Simulation summary

monoclinic AuFeSb<sub>4</sub> (P2/m), -3% (001) biaxial strain by PET-OMat-S (machine-learned potential) => energy relative to the unstrained cell 15.87 meV/atom, mean in-plane stress, positive in tension -3.715 GPa